compound; symmetry; functional; modulus of rigidity (G) [GPa]; Young's modulus [GPa]
BaLaO2; I41/amd; r2SCAN; 48; 125
CsCo4As4; #65; r2SCAN; 22; 54
LiFe2F7; #14; r2SCAN+U; 34; 82
BaMgMo3O8; #186; r2SCAN+U; 46; 119